First-principles data

[DFT-r2SCAN] Zr5Ti4 in P6/mmm, hexagonal: current spin polarization P (majority minus minority) = 0.00 %, ωp,min over all directions = 2.42 eV, intraband plasma frequency maximised over crystal directions = 2.66 eV, ρλ product = 20.3 10⁻¹⁶ Ω m², minimum ρλ over the transport axes = 19.1 10⁻¹⁶ Ω m², highest ρλ among the transport axes = 23.3 10⁻¹⁶ Ω m²